formula; space group; functional; remark; ZrRhSb–ZrRhBi mixing energy (F-43m endmembers as reference) [meV per atom]
Bi1 Rh4 Sb3 Zr4; P-43m; SCAN; doubtful: it includes the strain energy of another functional's geometry; 1.460